First-principles data

* orthorhombic C3 Si2 (#74), at 9 GPa: r2SCAN+D4 (remark: doubtful: the k-mesh, or the interpolation on it, may be too coarse) electronic density of states near the Fermi level (within about 0.2 eV) 0.211 states/eV per atom
* monoclinic B7 C1 Cr1 V1 (#6), +1.5% biaxial strain in the (001) plane: GGA-PBE electronic density of states near the Fermi level (within about 0.2 eV) 0.134 states/eV per atom
* hexagonal Pb1 S2 Ta1 (#194), -2.4% biaxial strain in the (0001) plane: GGA-PBEsol electronic density of states near the Fermi level (within about 0.2 eV) 0.351 states/eV per atom
* InSb (Pmmn), +1% biaxial strain in the (100) plane: r²SCAN electronic density of states near the Fermi level (within about 0.2 eV) 0.619 states/eV per atom, avg. Fermi velocity vF 7.948 10⁵ m/s
* B2 NiMn, at 1.5 GPa: GGA-PBEsol electronic density of states near the Fermi level (within about 0.2 eV) 0.775 states/eV per atom, avg. Fermi velocity vF 3.458 10⁵ m/s, spin polarization near EF -63.49 %, largest on-site spin moment 3.321 μB
* tetragonal Fe1 La2 O6 Ti1 (#123): optB88-vdW electronic density of states near the Fermi level (within about 0.2 eV) 0.324 states/eV per atom, spin polarization near EF -41.88 %, largest on-site spin moment 2.888 μB
* hexagonal Fe3 Mn3 Sn2 (#187), +1.5% biaxial strain in the (0001) plane: GGA-PBE electronic density of states near the Fermi level (within about 0.2 eV) 0.884 states/eV per atom, spin polarization near EF 1.43 %, largest on-site spin moment 2.054 μB, E_strain 4.683 meV per atom, direction-averaged in-plane stress σip (positive for tension) 3.539 GPa
* trigonal Au1 Li1 Sn2 (#164), -1% uniaxial strain along [0001]: r²SCAN electronic density of states near the Fermi level (within about 0.2 eV) 0.333 states/eV per atom, avg. Fermi velocity vF 10.13 10⁵ m/s